DFT results

| Compound | Case | Theory | Remark | IR intensity gain per cell, expressed as a single line of equal peak height [km/mol] |
|---|---|---|---|---|
| otherwise H-covered Si(001)-2×1 | gain peak (mostly the Si-H stretch of SiH bonded to B and two Si) in the infrared difference spectrum (after less before, reacting groups only, field normal to the surface, 20 cm-1 line width) of the step BH3(g) → BH2* + H* (at the two atoms of one dimer (bare Si and bare Ge)), 2.4 nm² cell | r2SCAN+rVV10 | not checked against measurements; this method's intensities are noisy on Si and Ge, and weak ones by twofold or more; the product may have lower forms | 8.8 |
| α-cristobalite SiO₂(101) slab bearing 4.9 single silanols (≡Si-OH) per square nanometer of surface | gain peak (mostly the antisymmetric N-H stretch of NH2 bonded to Hf and N) in the infrared difference spectrum (after less before, reacting groups only, field normal to the surface, 20 cm-1 line width) of the step O-HfCl3* + N2H4 → O-HfCl2(NHNH2)* + HCl (earlier: HfCl4 binds at O-H and loses Cl as HCl), 1.6 nm² cell | r2SCAN+rVV10 | not checked against measurements; the product may have lower forms | 4.9 |
| AlN(10-10), with one NH2 on each top Al and one H on each top N | gain peak (mostly the symmetric C-H stretch of CH3 bonded to Si) in the infrared difference spectrum (after less before, reacting groups only, field normal to the surface, 20 cm-1 line width) of the step N-H* + SiMe3(NMe2) → N-SiMe3* + HNMe2, 0.9 nm² cell | r2SCAN+rVV10 | not checked against measurements; the product may have lower forms | 3.7 |
| hydroxylated (0001) surface of α-Al₂O₃ at a bridging OH coverage of 15.3 nm⁻² | gain peak (mostly the umbrella of CH3 bonded to Si; the higher in wavenumber of 2 such) in the infrared difference spectrum (after less before, reacting groups only, field normal to the surface, 20 cm-1 line width) of the step O-H* + SiMe3Cl → O-SiMe3* + HCl, 1.4 nm² cell | r2SCAN+rVV10 | not checked against measurements; the product may have lower forms | 26 |
| HfO₂(1̄11) (monoclinic, hydroxylated, terminal OH 2.3/nm², bridging OH 2.3/nm²) | gain peak (mostly the antisymmetric C-F stretch of CF bonded to C and two F; the lower in wavenumber of 2 such) in the infrared difference spectrum (after less before, reacting groups only, field normal to the surface, 20 cm-1 line width) of the step OH* + CF3COOH → O2CCF3* + H2O, 1.3 nm² cell | r2SCAN+rVV10 | not checked against measurements; the product may have lower forms | 6.3 |
| Ge(100)-(2×1), with one OH and one H on each dimer, and every OH on the same side of the row | gain peak (mostly the twist of CH2 bonded to C and N) in the infrared difference spectrum (after less before, reacting groups only, field normal to the surface, 20 cm-1 line width) of the step O-H* + Hf(NEtMe)4 → O-Hf(NEtMe)3* + HNEtMe, 1.3 nm² cell | r2SCAN+rVV10 | not checked against measurements; this method's intensities are noisy on Si and Ge, and weak ones by twofold or more; the product may have lower forms | 8.5 |